DFT results

crystal & symmetry & system & functional & result \\
\hline
ScBN2 & Pmc21 & - & MACE-MPA-0 (machine-learned potential) & maximum zone-centre phonon frequency ω$_{max}$ of the modelled cell 980.0 cm⁻¹ \\
TiPdSi$_2$ & P2$_1$/m & - & DFT (PBE) & E$_{form}$ -0.50 eV per atom \\
TiMoSi$_2$ & Pmn2$_1$ & (100)-oriented surface, 3.9 Å film & r2SCAN meta-GGA & work function φ 4.41 eV \\
zincblende GaBi & F$\bar{4}$3m & (110)-oriented surface, 11.2 Å film & DFT (PBEsol) & work function φ 4.07 eV \\